{"formula": "PdNiCo₂", "sg": "Pmm2", "xc": "PET-OMat-S (machine-learned potential)", "energy of mixing from CoNi and CoPd in the P-6m2 structure [meV/atom]": 15.99}